DFT results

DFT (LDA) predicts that D022 titanium trialuminide has a density of states within about 0.2 eV of the Fermi level of 0.432 states/eV per atom, a mean Fermi velocity of 4.653 10⁵ m/s, a shear modulus (Hill average) of 97.69 GPa, a Young's modulus (Hill average) of 228.8 GPa, an elastic constant C11 of 213.6 GPa and an elastic constant C12 of 91.64 GPa. Experiment gives it a shear modulus of 93 GPa (tI8, polycrystal, average of single-crystal constants), a Young's modulus of 216 GPa (DO_22, 298 K), a C11 of 217.7 GPa (tetragonal, single crystal) and a C12 of 57.7 GPa (tetragonal, single crystal). HSEsol predicts that NiAs-type vanadium(II) sulfide has a density of states within about 0.2 eV of the Fermi level of 0.581 states/eV per atom and a mean Fermi velocity of 5.441 10⁵ m/s. DFT (LDA) gives Fe$_{5}$RhPt$_{2}$ intermetallic (I4/mmm, #139) ((001)-plane biaxial strain: +2%) a density of states within about 0.2 eV of the Fermi level of 1.365 states/eV per atom, a spin polarisation near the Fermi level of -7.24 % and a largest spin moment on one atom of 2.593 μB. DFT (PBEsol) gives β-manganese monoboride (uniaxial [010] strain of -1.5%) a density of states within about 0.2 eV of the Fermi level of 0.622 states/eV per atom, a spin polarisation near the Fermi level of 34.00 %, a largest spin moment on one atom of 1.822 μB, an energy relative to the unstrained cell of 2.618 meV/atom and a uniaxial stress, positive in tension of -6.736 GPa. hybrid DFT (HSE06) gives InScPt$_{2}$Ga$_{2}$ intermetallic (P$\bar{3}$m1, #164) (under an applied pressure of 2.5 GPa) a density of states within about 0.2 eV of the Fermi level of 0.320 states/eV per atom. hybrid DFT (HSE06) gives the iridium nickel germanide Ir$_{5}$NiGe$_{4}$ (Pm, #6) a density of states within about 0.2 eV of the Fermi level of 0.501 states/eV per atom. TPSS gives CaScAl6 (P4/mmm) a density of states within about 0.2 eV of the Fermi level of 0.349 states/eV per atom. vdW-DF-cx predicts that Cu$_{3}$Al intermetallic (P6$_{3}$/mmc, #194) ((10$\bar{1}$0)-plane biaxial strain: -2.25%) has a density of states within about 0.2 eV of the Fermi level of 0.302 states/eV per atom. PBEsol+SOC predicts that ErLi$_{2}$Au$_{3}$ intermetallic (P4/mmm, #123) (in the LaLi$_{2}$Au$_{3}$ lattice) has a density of states within about 0.2 eV of the Fermi level of 1.287 states/eV per atom, a largest spin moment on one atom of 2.303 μB and a largest orbital moment on one atom, in size of 3.586 μB. DFT (LDA) predicts that CoAg (R-3m) (-0.8% biaxial strain in the (0001) plane) has a density of states within about 0.2 eV of the Fermi level of 1.186 states/eV per atom, a mean Fermi velocity of 3.110 10⁵ m/s, a spin polarisation near the Fermi level of -73.89 %, a largest spin moment on one atom of 1.624 μB, an orbital moment of the most magnetic element of 0.082 μB and an energy relative to the unstrained cell of 1.874 meV/atom. DFT (PBEsol) predicts that Fe$_{2}$CoNi$_{3}$ intermetallic (P2/m, #10) has a density of states within about 0.2 eV of the Fermi level of 0.770 states/eV per atom, a spin polarisation near the Fermi level of -55.93 % and a largest spin moment on one atom of 2.594 μB. DFT (PBEsol) predicts that Sc$_{4}$RuCo intermetallic (I422, #97) (under an applied pressure of 6 GPa) has a density of states within about 0.2 eV of the Fermi level of 1.010 states/eV per atom.